r²SCAN predicts that the (110) ScHfN2 surface (#123) (thickness t = 4.5 Å) has a density of states within about 0.2 eV of the Fermi level of 0.377 states/eV per atom.
GGA-PBEsol predicts that the (100) WGe2 surface (#62) (thickness t = 12.7 Å) has a density of states within about 0.2 eV of the Fermi level of 0.497 states/eV per atom.
HSE predicts that the (10-10) surface of FeCo5 (P-3m1) (10.2 Å film) (remark: doubtful: the cells may differ in a second way, such as a distortion that only some of them made, so their differences needn't come from the stated change) has a density of states within about 0.2 eV of the Fermi level of 0.246 states/eV per atom, a spin polarisation near the Fermi level of -1.90 % and a largest spin moment on one atom of 3.149 μB.
HSE12 gives the (001) La3Au2Si4 surface (#12) (thickness t = 8.3 Å) a density of states within about 0.2 eV of the Fermi level of 0.353 states/eV per atom.
N12 predicts that the (10-11) Ca4S3 surface (#166) (thickness t = 3.4 Å) has a density of states within about 0.2 eV of the Fermi level of 0.478 states/eV per atom.
GGA-PBEsol gives the (0001) surface of MnFe2Ni2 (R-3m) (8.0 Å film) a density of states within about 0.2 eV of the Fermi level of 1.517 states/eV per atom, a spin polarisation near the Fermi level of -12.77 % and a largest spin moment on one atom of 2.607 μB.
DFT-LDA predicts that MgCuS2 (#156) has a density of states within about 0.2 eV of the Fermi level of 0.638 states/eV per atom and a mean Fermi velocity of 2.937 10⁵ m/s.
r²SCAN predicts that Ba2Au6ZnGa (#166) has a density of states within about 0.2 eV of the Fermi level of 0.415 states/eV per atom.
GGA-PBEsol predicts that a (110) film of FeSi2 (about 8 Å thick, with Co for the outermost Fe) has a density of states within about 0.2 eV of the Fermi level of 0.773 states/eV per atom.
r²SCAN gives the (100) La2AgSn2 surface (#127) (thickness t = 7.6 Å) a density of states within about 0.2 eV of the Fermi level of 0.693 states/eV per atom.
HISS predicts that a thin (100)-oriented layer of CaCo2Si2 (thickness of about 10 Å, with substitution of the outermost Co by Zn) has a density of states within about 0.2 eV of the Fermi level of 0.342 states/eV per atom.
HSEsol gives MgScCu2 (Fm-3m) a density of states within about 0.2 eV of the Fermi level of 0.542 states/eV per atom and a mean Fermi velocity of 6.144 10⁵ m/s.
GGA-PBEsol gives the (11-20) surface of Sc4PdZnGa2 (R-3m) (4.7 Å film) a density of states within about 0.2 eV of the Fermi level of 0.965 states/eV per atom.
TASK gives AgCu (#65) a density of states within about 0.2 eV of the Fermi level of 0.257 states/eV per atom.
TASK gives YRhAl4Ge2 (#166) a density of states within about 0.2 eV of the Fermi level of 0.198 states/eV per atom.
GGA-PBEsol gives the (110) Co3Zn surface (#123) (thickness t = 5.3 Å) a density of states within about 0.2 eV of the Fermi level of 1.289 states/eV per atom and a largest spin moment on one atom of 1.910 μB.